{"compound": "Ag2BiSbO5", "space_group": "P-1", "method": "the learned potential PET-MAD, at its own relaxed structure and not DFT's", "volume in a learned potential, at its own relaxed structure [Å³ per atom]": 15.35, "formation energy in a learned potential, at its own relaxed structures [eV per atom]": -0.955, "energy above rivals in a learned potential, at its own relaxed structures [meV per atom]": 99}
{"compound": "MnFe2Al2", "space_group": "I4mm", "method": "DFT (r2SCAN)", "gain of a spin spiral over the lowest collinear order [meV per magnetic atom]": 0.0, "twist of the spin spiral [° per nm]": 0, "angle from collinear of the spiral's nearest spins that turn [°]": 0.00, "share of a twist's cost that competing couplings take away [%]": 45}